Computed values

crystal & symmetry & system & theory & remark & result \\
\hline
trigonal SnSi$_5$C$_6$ & P3m1 & - & PET-MAD-S 1.6 (machine-learned potential) & - & elastic stiffness c44 127.2 GPa \\
GaSe & - & sheet & PBE+D3(BJ) & - & ionization potential (IP) 5.82 eV \\
monoclinic MoCrSi$_2$ & P2$_1$ & - & DFT (PBEsol) & - & formation energy -0.36 eV/atom \\
Mg$_{2}$CdZnO$_{4}$ & #25 & boron-for-zinc substitution, 1 out of 4 & r2SCAN+D4 & doubtful & net spin magnetic moment per cell 0.402 μ_B; max. atomic spin moment m$_s$ 0.022 μ_B \\
PtCoO$_2$ delafossite & - & - & DFT (PBEsol) & - & density of electronic states g(E) within roughly 0.2 eV on either side of the Fermi level 0.163 states/eV per atom \\
hexagonal Ni$_3$Sn & P6$_3$/mmc & (0001)-oriented surface, t$_{film}$ = 4.2 Å & DFT-LDA & - & density of electronic states g(E) within roughly 0.2 eV on either side of the Fermi level 1.354 states/eV per atom \\
tetragonal SrPd$_2$Ge$_2$ & I4/mmm & gallium substituting for germanium (Ga$_{\mathrm{Ge}}$), substituted fraction x = 1/10 & PET-MAD-S 1.6 (machine-learned potential) & - & substitutional energy -0.09 eV \\
In4PAs3 & Amm2 & - & DFT (PBEsol) & - & formation energy -0.19 eV/atom \\
Ti2ZrTaGe4Si4 & C222 & - & DFT (PBEsol) & - & density of electronic states g(E) within roughly 0.4 eV on either side of the Fermi level 0.283 states/eV per atom; ΔH$_{mix}$ relative to TiTaGe$_2$Si$_2$ (F222) and TiZrGe$_2$Si$_2$ (F222) -5.029 meV/atom \\
orthorhombic TaNbAsP & Imm2 & (010)-oriented surface, t$_{film}$ = 5.1 Å & r2SCAN meta-GGA & - & electron work function 4.53 eV \\
trigonal BaNa$_2$S$_2$ & P$\bar{3}$m1 & (11$\bar{2}$0)-oriented surface, t$_{film}$ = 11.4 Å & r2SCAN meta-GGA & - & mean nearest-neighbour (NN) spacing 2.827 Å; extent of the slab's atomic coordinates along the surface normal 9.007 Å; smallest interatomic separation 2.706 Å \\
orthorhombic Rb$_2$NiTe$_2$ & Immm & (010)-oriented surface, t$_{film}$ = 16.3 Å & PET-MAD-S 1.6 (machine-learned potential) & - & E$_{surf}$ 0.43 J m-2 \\
monoclinic Nb$_2$Se$_3$SBr$_4$ & Cm & - & PBE+D3(BJ) & doubtful & electron band mass 1.06 mₑ \\
MnP-type PdGe & - & (001)-oriented surface, t$_{film}$ = 12.4 Å & PET-OMat-S (machine-learned potential) & - & E$_{surf}$ 1.00 J m-2 \\
Al4As3P & P-43m & - & PET-MAD-S 1.6+D3(BJ) (machine-learned potential) & - & Hill-averaged shear modulus G$_H$ 41.80 GPa; E$_{Hill}$ 105.2 GPa; maximum zone-centre phonon frequency ω$_{max}$ of the modelled cell 399.5 cm-1; ΔH$_{mix}$ relative to AlP (F$\bar{4}$3m) and AlAs (F$\bar{4}$3m) 5.061 meV/atom; ν (Hill average) 0.258; Vickers hardness H$_V$ from an empirical formula 6.311 GPa \\
trigonal AlBN$_2$ & P3m1 & (11$\bar{2}$0)-oriented surface, t$_{film}$ = 7.1 Å & DFT (PBEsol) & - & electron affinity χ 2.58 eV \\